We ran r2SCAN+rVV10 on rescaled rev-vdW-DF2 geometries on the O_Ni defect 0.7 Å beneath the Si-terminated (111) surface of NiSi2 (O shifts off the site during geometry optimization) (remark: the same calculation in rev-vdW-DF2 missed its lab check on pure metals) and found that its substitutional formation energy (O from H2O(g) − H2(g), Ni to ferromagnetic solid Ni) is 1.58 eV and its E_segr from a like site at 3.8 Å depth to this site (negative if exothermic) is -1.02 eV. When the reaction AlHCl* → AlH* + Cl* on Al-terminated γ-TiAl(110) is calculated with r2SCAN+rVV10//rev-vdW-DF2 (remark: the same calculation in rev-vdW-DF2 missed its lab check; the slab's lower magnetic state isn't used), the reaction barrier measured from the adsorbed reactant is 0.34 eV. We ran ωB97M-V/C-PCM//B3LYP-D4 on the oxidation of the Si–H bond in the silicon cluster model SiH2(SiH3)–H by HO2⁻ in aqueous solution (3 additional explicit water molecules, 1 M etchant, stepwise oxidation) (remark: this method missed its lab check; the change with temperature is unreliable) and found that its log₁₀(k_TST/s⁻¹) per bond (80 °C, [etchant] = 1 M) is 0.1. When the splitting of the Si–Si bond of the SiGe model cluster SiH(GeH3)(SiH3)-SiH3 in water with OH⁻ as the etching species (3 additional explicit water molecules, 1 M etchant, associative mechanism) is calculated with r2SCAN-D4/SMD//B3LYP-D4 (remark: this method missed its lab check), the activation free energy at 25 °C (largest rise from the reactants or any earlier minimum) is 66.6 kJ mol⁻¹ and the log₁₀(k_TST/s⁻¹) per bond (25 °C, [etchant] = 1 M) is 1.1. When the band of the Si-H stretch of SiH bonded to three Si (one mode per cell) at the reacting site after the step O-H* + HfCl4 → O-HfCl3* + HCl on Si(100)-(2×1) surface made up of H–Si–Si–OH dimers with all OH groups on one side of the row (1.2 nm² surface cell) is calculated with PBEsol (remark: the product may have lower forms), the mean bond length ⟨r⟩ of the stretching bonds is 1.504 Å. We ran optB88-vdW//r2SCAN+rVV10 on an inhibitor layer of methanethiol (bound by MeSH → CH3S* + ½ H2) on bare (110) face of tungsten (surface cell area 1.48 nm²) (remark: r2SCAN+rVV10 missed its lab check on layers' densities and losses; its electronic state is in doubt) and found that its areal density at saturation (limit: no sites left, or further molecules bound more than 2.0 eV less strongly than the first) is 8.1 molecules per nm². When zirconium substituting for molybdenum next to one hydrogen adatom in free-standing monolayer 2H-MoS2 is calculated with rev-vdW-DF2, the most stable charge state for EF at midgap is -1 e. We ran r2SCAN on ZnO (space group P63mc) doped with 1.2×10²¹ cm⁻³ Mg (2.78% of the Zn sublattice) (periodic dopants in the neutral charge state, lattice vectors of the r2SCAN-relaxed undoped host, spin-orbit effects omitted) (remark: not checked against measurements) and found that its host-core-aligned shift of the valence band maximum (VBM) with doping is -0.025 eV, its unfolded spectral weight of the valence band maximum is 98 %, its magnesium character of the valence band edge is 0.0 %, its doping-induced conduction band edge shift (aligned at the host cores) is 0.040 eV, its conduction-band-edge spectral weight after doping is 100 % and its Mg character at the bottom of the conduction band is 0.6 %.